First-principles data

tetragonal ZnCuSc2 in P4/mmm by DFT (r2SCAN) => width of hyperbolic range 0.00 eV, mean interband ε2 from 800 to 2500 nm 14
orthorhombic Ni2YLa2 in Cmmm by DFT (r2SCAN) => interband ε2 (3 eV) 12, interband ε2 (5 eV) 5.1
cubic Ir7Mg4Sb6 in Im-3m, Mössbauer signal from 121Sb nuclei by DFT (r2SCAN) => isomer shift against InSb (Sb) 2.43 mm/s, quadrupole coupling (Sb) 0.96 mm/s, field gradient Vzz (Sb) -2.20 ×10²¹ V/m², field gradient's asymmetry (Sb) 0.00
hexagonal NiCo3 in P-6m2 by DFT (r2SCAN) => electrons per atom (filled shells, Co 3d) 7.8, band centre from the Fermi level (filled shells, Co 3d) -2.84 eV, electrons per atom (filled shells, Ni 3d) 8.8, band centre from the Fermi level (filled shells, Ni 3d) -2.48 eV
monoclinic TaScCa2N4 in P2/m by DFT (r2SCAN) => electron effective mass 0.30 m_e
cubic BiLi2Na in Fm-3m by DFT (r2SCAN) => distance to the next valence band 0.00 eV
monoclinic NbAcLiN3 in C2/c by r2SCAN shifted to the HSE06 gap => refractive index at 589 nm (nearly perpendicular to the bc plane) 2.84, refractive index at 589 nm (along b) 3.06, refractive index at 589 nm (at 7° from c) 3.26
tetragonal AlRhCaSi2 in I-4m2 by DFT (r2SCAN) => resistivity times mean free path along worst axis 29.5 ×10⁻¹⁶ Ω m²
orthorhombic Fr4ICl3 in Cmmm by r2SCAN with spin–orbit coupling => valence spin splitting 0.00 meV, valence spin splitting coefficient α 0.00 eV Å, conduction spin splitting 0.00 meV, conduction spin splitting coefficient α 0.00 eV Å
triclinic NiAg2GeS4 in P1 by hybrid DFT (HSE06) => calculated least direct gap 1.90 eV
Mg3Al8 in C2/m by DFT (r2SCAN) => unscreened plasma energy of free electrons 9.11 eV, least unscreened plasma energy over polarisations 8.83 eV, lowest plasmon 14.57 eV, plasmonic quality −ε1/ε2 at 633 nm 1.3, sunlight absorbed by an opaque piece 13 %, daylight through a 10 nm film 9 %
YPu3N4 in Cmmm by DFT (r2SCAN) => volume 15.1 Å³/atom
Mg3Pd5 in Pbam by DFT (r2SCAN) => interband ε2 (3 eV) 9.1, interband ε2 (5 eV) 4.3
monoclinic Cu2Sr6N in P21/c by DFT (r2SCAN) => states at the Fermi level per eV per atom of its element (Sr 4d) 0.55, states at the Fermi level per eV per atom of its element (Cu 3d) 0.033, states at the Fermi level per eV per atom of its element (N 2p) 0.15
orthorhombic PdSr5 in Pmma by DFT (r2SCAN) => log moment slope with log volume 0.31, hydrostatic bulk modulus 14.7 GPa
hexagonal Ga6Zr2Y in P6/mmm by DFT (r2SCAN) => field gradient Vzz (Ga) -1.14 ×10²¹ V/m², field gradient's asymmetry (Ga) 0.61, quadrupole coupling size (Ga) 4.70 MHz, highest NQR line (Ga) 2.49 MHz
orthorhombic Ga3MgY2 in Fmmm by DFT (r2SCAN) => plasma frequency 3.42 eV, rms Fermi velocity 4.75 ×10⁵ m/s, resistivity times mean free path 21.9 ×10⁻¹⁶ Ω m², lowest plasma frequency 3.01 eV, highest plasma frequency 3.78 eV, resistivity times mean free path along best axis 18.5 ×10⁻¹⁶ Ω m²
rhombohedral Y8Sb4AsSe3 in R-3m by r2SCAN+rVV10 => unscreened plasma energy of free electrons 4.12 eV, lowest plasmon 15.62 eV, sunlight absorbed by an opaque piece 61 %, daylight through a 10 nm film 48 %, width of hyperbolic range 0.00 eV, mean interband ε2 from 800 to 2500 nm 2.3
orthorhombic GaCuPtNi in Pmmm by DFT (r2SCAN) => mean Bader basin volume (Ni) 11.3 Å³, mean Bader basin volume (Pt) 17.9 Å³, mean Bader basin volume (Cu) 10.7 Å³, mean Bader basin volume (Ga) 11.0 Å³
orthorhombic Sn2CaTe4 in Cmcm by r2SCAN+rVV10 => colour CIELAB (L*) 74, colour CIELAB (a*) 2, colour CIELAB (b*) -3, colour CIELAB (C*) 4
orthorhombic OsSr2O5 in Pnma by hybrid DFT (HSE06) => calculated least direct gap 1.16 eV
TiAgAl2 in P4/mmm by DFT (r2SCAN) => field gradient Vzz (Al) 2.34 ×10²¹ V/m², field gradient's asymmetry (Al) 0.01, quadrupole coupling size (Al) 8.29 MHz, highest NQR line (Al) 2.49 MHz
orthorhombic NaSiH3 in Pnma by DFT (r2SCAN) => volume 12.7 Å³/atom
monoclinic ZnSrF4 in P21/c by r2SCAN shifted to the HSE06 gap => refractive index at long wavelengths 1.48, electronic permittivity 2.20, refractive index at 589 nm 1.49, birefringence at long wavelengths 0.015, birefringence at 589 nm 0.016, Abbe number 96 [experiment: ZnSrF4 (I41/a): refractive index 1.455 (at 589 nm, mean index of uniaxial crystal)]